[transition-state theory on r2SCAN+rVV10] Ge(111):H (1 H per top Ge), etch step (*Ge)GeH(OH)2 + HF(g) → *GeH + GeHF(OH)2(g) (HF breaking the last Ge-Ge back bond), 1.25 nm² cell (remark: this method missed its lab check on barriers): log10(r/s⁻¹) for barrier crossing per vacant site from the gas at 1 Torr and 25 °C = -17.6, log10(r/s⁻¹) for barrier crossing per vacant site from the gas at 1 Torr and 250 °C = -9.0, log10(r/s⁻¹) for barrier crossing per vacant site from the gas at 1 Torr and 600 °C = -4.2, log10 of the forward rate constant (s⁻¹) at 25 °C, starting from the adsorbed reactant = -16.2, log10 of the forward rate constant (s⁻¹) at 250 °C, starting from the adsorbed reactant = -3.7, log10 of the forward rate constant (s⁻¹) at 600 °C, starting from the adsorbed reactant = 3.0
[r2SCAN] bixbyite In2O3 [Ia-3], Ti on In's site next to interstitial O, charge -1, on the In site with 6 O at 2.13 to 2.23 Å: Bader effective charge of an individual O atom at a distance of 0.9 Å from the defect center = -1.15 e, Bader effective charge of an individual O atom at a distance of 2.0 Å from the defect center = -1.22 e, mean Bader charge on 2 O atoms at 2.1 Å from the defect centre = -1.27 e, Bader effective charge of an individual O atom at a distance of 2.5 Å from the defect center = -1.29 e, Bader effective charge of an individual In atom at a distance of 2.7 Å from the defect center = 1.97 e, Bader effective charge of an individual In atom at a distance of 2.8 Å from the defect center = 1.95 e
[DD-PBE0 on HSE06 geometries] sapphire (aluminium oxide), vacancy on the O sublattice neighboring a Hf-on-Al substitution, charge -2, spin 1/2, about C1 symmetry, nucleus: Al with 3 O at 1.92 to 2.08 Å, 2.63 Å from the atom with the most spin (remark: the isotropic part lacks core polarization): ²⁷Al isotropic hyperfine coupling constant = 283 MHz, ²⁷Al dipolar hyperfine coupling b (A∥ = a_iso + 2b) = 16.6 MHz
[ωB97M-V/C-PCM//B3LYP-D4] the aqueous cleavage of the Sn-O bond of SnF3-OSn(OH)3 (a cluster model of SnO2) by F⁻, 3 further explicit waters, etchant at 1 mol/L, an alternative to the lowest path found, a path on which the metal first binds the new group (remark: this method missed its lab check; the metal has fewer neighbors than in many solids, so may react far more easily than its film; the metal may hold too few waters; ωB97M-V's barriers on metals are below measured ones; forms with a further bridge, which can be much lower, were left out): free energy of activation ΔG_act (25 °C, max. rise from reactants or any prior minimum) = 95.7 kJ/mol